Crystal, Space group, Method, Formation energy from the elements [eV/atom]
BaGaF₅, C2/c, DFT (r2SCAN), -3.45
Rb₃SmTm₂S₆, C2/m, r2SCAN+rVV10, -2.17
Y₂MnPd₃Si₄, P-4m2, DFT (r2SCAN), -0.90
SrCa₄Ir, Immm, DFT (r2SCAN), -0.18
C17H14O6, P-1, r2SCAN+rVV10, -0.29
Ti₃Mn₂Al₃, Immm, DFT (r2SCAN), -0.35
C₁₆H₁₅FN₄O, P-1, r2SCAN+rVV10, -0.16
RuIr₅B₄, C2/m, DFT (r2SCAN), -0.27
Ni6ZnB2, Immm, DFT (r2SCAN), -0.22
Ra₃P₆O₆N₈, P-3, DFT (r2SCAN), -1.76
La₆NiIn₂, P-62m, DFT (r2SCAN), -0.39
Mg₂PdPt₅, Pbam, DFT (r2SCAN), -0.60